Simulation summary

[DFT-r2SCAN] TaPd₁₀Cu₄ in Immm: volumetric mass density = 11.68 g/cm3, ΔE vs. competing phases = 21 meV/atom, cohesive energy (E_coh) = 4.52 eV/atom, Fermi-level density of states = 0.33 per eV per atom
[DFT-PBEsol] LiBiZnO₂(SO₄) in Pnma: volumetric mass density = 5.47 g/cm3, ΔE vs. competing phases = 54 meV/atom
[DFT-r2SCAN] KAgV2F12 in R-3: volumetric mass density = 3.72 g/cm3, ΔE vs. competing phases = 14 meV/atom, cohesive energy (E_coh) = 4.27 eV/atom
[DFT-r2SCAN] La₄RhSn₄ in C2/m: volumetric mass density = 7.08 g/cm3, ΔE vs. competing phases = 30 meV/atom, cohesive energy (E_coh) = 4.70 eV/atom, Fermi-level density of states = 0.72 per eV per atom